G0W0 from r2SCAN predicts that Bi14WO24 (space group P1) has a G₀W₀ onset energy for fast impact ionization by hot electrons of 6.9 eV, a calculated G₀W₀ bandgap E_g entering the impact ionisation rates of 4.39 eV, an onset of fast hole impact ionization (II) in one-shot GW of 6.8 eV and a G0W0 electron lifetime at 15 eV above the CBM of 0.87 fs. G0W0 from r2SCAN predicts that BaIn4Te7 (space group Pmn2_1, orthorhombic) has a G₀W₀ onset energy for fast impact ionization by hot electrons of 5.29 eV, a calculated G₀W₀ bandgap E_g entering the impact ionisation rates of 1.90 eV, an onset of fast hole impact ionization (II) in one-shot GW of 3.8 eV and a G0W0 electron lifetime at 15 eV above the CBM of 0.52 fs. G0W0 from r2SCAN predicts that 3R-molybdenum(IV) sulfide (space group R3m, rhombohedral) has a G₀W₀ onset energy for fast impact ionization by hot electrons of 4.94 eV, a calculated G₀W₀ bandgap E_g entering the impact ionisation rates of 1.39 eV, an onset of fast hole impact ionization (II) in one-shot GW of 4.4 eV and a G0W0 electron lifetime at 15 eV above the CBM of 0.46 fs. G0W0 from r2SCAN predicts that lutetium orthoarsenate (space group I4_1/amd, tetragonal) has a G₀W₀ onset energy for fast impact ionization by hot electrons of 12.69 eV, a calculated G₀W₀ bandgap E_g entering the impact ionisation rates of 7.05 eV, an onset of fast hole impact ionization (II) in one-shot GW of 17.7 eV and a G0W0 electron lifetime at 15 eV above the CBM of 3.07 fs. G0W0 from r2SCAN gives ZrTiS6 (space group Pm) a G₀W₀ onset energy for fast impact ionization by hot electrons of 4.83 eV, a calculated G₀W₀ bandgap E_g entering the impact ionisation rates of 1.59 eV, an onset of fast hole impact ionization (II) in one-shot GW of 4.0 eV and a G0W0 electron lifetime at 15 eV above the CBM of 0.52 fs. G0W0 from r2SCAN predicts that Ba3MoO6 (space group P2_1/c, monoclinic) has a G₀W₀ onset energy for fast impact ionization by hot electrons of 9.76 eV, a calculated G₀W₀ bandgap E_g entering the impact ionisation rates of 3.93 eV, an onset of fast hole impact ionization (II) in one-shot GW of 10.3 eV and a G0W0 electron lifetime at 15 eV above the CBM of 1.20 fs. G0W0 from r2SCAN predicts that Y2SiI2 (space group R-3m) has a G₀W₀ onset energy for fast impact ionization by hot electrons of 3.58 eV, a calculated G₀W₀ bandgap E_g entering the impact ionisation rates of 0.66 eV, an onset of fast hole impact ionization (II) in one-shot GW of 3.8 eV and a G0W0 electron lifetime at 15 eV above the CBM of 0.46 fs. G0W0 from r2SCAN predicts that LuRhO3 (space group Pnma, orthorhombic) has a G₀W₀ onset energy for fast impact ionization by hot electrons of 8.02 eV, a calculated G₀W₀ bandgap E_g entering the impact ionisation rates of 2.36 eV, an onset of fast hole impact ionization (II) in one-shot GW of 4.0 eV and a G0W0 electron lifetime at 15 eV above the CBM of 1.14 fs. Experiment gives it a band gap of 2.2 eV. G0W0 from r2SCAN gives Mg2VN3 (space group Cmc21) a G₀W₀ onset energy for fast impact ionization by hot electrons of 6.56 eV, a calculated G₀W₀ bandgap E_g entering the impact ionisation rates of 3.48 eV, an onset of fast hole impact ionization (II) in one-shot GW of 12.8 eV and a G0W0 electron lifetime at 15 eV above the CBM of 0.75 fs. G0W0 from r2SCAN gives MgSnAsP (space group I2_12_12_1, orthorhombic) a G₀W₀ onset energy for fast impact ionization by hot electrons of 5.15 eV, a calculated G₀W₀ bandgap E_g entering the impact ionisation rates of 1.83 eV, an onset of fast hole impact ionization (II) in one-shot GW of 3.6 eV and a G0W0 electron lifetime at 15 eV above the CBM of 0.45 fs. G0W0 from r2SCAN gives Ag2HgSiSe2S2 (space group C2, monoclinic) a G₀W₀ onset energy for fast impact ionization by hot electrons of 6.57 eV, a calculated G₀W₀ bandgap E_g entering the impact ionisation rates of 1.30 eV, an onset of fast hole impact ionization (II) in one-shot GW of 4.7 eV and a G0W0 electron lifetime at 15 eV above the CBM of 0.70 fs. G0W0 from r2SCAN gives WSb14O24 (space group P1, triclinic) a G₀W₀ onset energy for fast impact ionization by hot electrons of 7.4 eV, a calculated G₀W₀ bandgap E_g entering the impact ionisation rates of 5.09 eV, an onset of fast hole impact ionization (II) in one-shot GW of 8.2 eV and a G0W0 electron lifetime at 15 eV above the CBM of 0.92 fs. G0W0 from r2SCAN predicts that strontium hafnium sulfide (space group Pnma, orthorhombic) has a G₀W₀ onset energy for fast impact ionization by hot electrons of 7.07 eV, a calculated G₀W₀ bandgap E_g entering the impact ionisation rates of 1.65 eV, an onset of fast hole impact ionization (II) in one-shot GW of 4.7 eV and a G0W0 electron lifetime at 15 eV above the CBM of 0.65 fs. G0W0 from r2SCAN gives Li2ZnSiSe4 (space group I-42m, tetragonal) a G₀W₀ onset energy for fast impact ionization by hot electrons of 8.04 eV, a calculated G₀W₀ bandgap E_g entering the impact ionisation rates of 3.60 eV, an onset of fast hole impact ionization (II) in one-shot GW of 7.1 eV and a G0W0 electron lifetime at 15 eV above the CBM of 0.76 fs. G0W0 from r2SCAN gives PbB2Se4 (space group Pmna, orthorhombic) a G₀W₀ onset energy for fast impact ionization by hot electrons of 3.93 eV, an onset of fast hole impact ionization (II) in one-shot GW of 3.0 eV, a G0W0 electron lifetime at 15 eV above the CBM of 0.64 fs and a calculated G₀W₀ bandgap E_g entering the impact ionisation rates of 0.66 eV. G0W0 from r2SCAN gives PbAs2O6 (space group P-31m, trigonal) a G₀W₀ onset energy for fast impact ionization by hot electrons of 9.11 eV, a calculated G₀W₀ bandgap E_g entering the impact ionisation rates of 4.68 eV, an onset of fast hole impact ionization (II) in one-shot GW of 7.9 eV and a G0W0 electron lifetime at 15 eV above the CBM of 2.07 fs. G0W0 from r2SCAN predicts that In2AlN3 (space group Cmc21) has a G₀W₀ onset energy for fast impact ionization by hot electrons of 9.3 eV, a calculated G₀W₀ bandgap E_g entering the impact ionisation rates of 2.25 eV, an onset of fast hole impact ionization (II) in one-shot GW of 5.4 eV and a G0W0 electron lifetime at 15 eV above the CBM of 1.19 fs.